PBEsol predicts that the (110) surface of WNi in P4/mmm (7.5 Å film) has a work function of 4.50 eV.
r²SCAN+rVV10 predicts that Sb substituting for W in WMoS2Se2 in P-6m2 (1 in 4) (remark: doubtful) has a net spin moment of the cell of 0.127 μB and a largest spin moment on one atom of 0.022 μB.
LDA gives CaCH2O3Cl in C2/m a computed band gap of 3.45 eV.
r²SCAN+D3(BJ) predicts that P substituting for Se (site 4 of 7) in Sn4SSe7 in Pm (1 in 14) has a lattice constant a of 6.624 Å, a lattice constant b of 3.832 Å, a lattice constant c of 11.89 Å, a mean distance from the doped site to its 3 nearest neighbours of 2.589 Å and a change in volume per atom of -2.864 %.
LDA gives a two-dimensional crystal of Pt$_{3}$SSe$_{2}$Te$_{3}$ in P3m1 (1 layer) (remark: doubtful: it includes the strain energy of another functional's geometry) an energy of formation of -0.34 eV/atom.
PBEsol predicts that Ga$_{4}$PAs$_{2}$Sb in Pm (under -2.4% of biaxial strain in the (001) plane (on the ordered crystal's own axes)) has a computed gap between filled and empty levels of 0.000 eV.
r2SCAN gives a two-dimensional crystal of InSbTeSe$_{2}$ (remark: doubtful) an electron affinity of 5.01 eV.
PBE gives a Ta dopant on a Hf site (site 1 of 2) in Hf$_{3}$C$_{2}$N in C2/m (1 in 15) (remark: doubtful: it includes the strain energy of another functional's geometry) a substitution energy of 0.95 eV.
LDA predicts that a neutral vacancy on the Se sublattice (next to 3 Sb) in BiSb$_{3}$Se$_{3}$Te$_{3}$ in Cm (30-atom cell) has a computed widest gap near the Fermi level of 0.275 eV and a computed gap between filled and empty levels of 0.275 eV.
PBE gives a Hg dopant on an In site (4-fold site) in calcium indium oxide Ca$_{2}$In$_{2}$O$_{5}$ in Ima2 (1 in 8) a substitution energy of 3.72 eV.
PBE gives the (10-10) surface plane of ruthenium boride Ru$_{2}$B$_{3}$ in P6$_{3}$/mmc (10.0 Å film) a density of states within about 0.2 eV of the Fermi level of 0.334 states/eV per atom.
r²SCAN+rVV10 predicts that a two-dimensional crystal of ordered SnSe$_{0.5}$Te$_{0.5}$ in P2$_{1}$/m (1 layer) has an ionization energy of 4.41 eV.
HSEsol predicts that ordered Ga$_{0.5}$Al$_{0.5}$N in P3m1 has a computed widest gap near the Fermi level of 4.102 eV and a computed gap between filled and empty levels of 4.102 eV.
PBE gives the (11-20) surface of ZrTiN2 in R-3m (7.8 Å film) a mean distance to the nearest neighbour of 2.072 Å, a distance between the film's outermost nuclei of 6.152 Å and a shortest distance between two atoms of 1.974 Å.
r²SCAN+rVV10 predicts that KZn₄As₃ in P4/mmm has a computed widest gap near the Fermi level of 0.348 eV and a computed gap between filled and empty levels of 0.348 eV.
PBE predicts that Mg$_{12}$As$_{6}$BiP in R-3m (remark: doubtful: it includes the strain energy of another functional's geometry) has an energy of mixing from Mg6As3P and Mg6As3Bi in the R-3m structure of 13.93 meV/atom.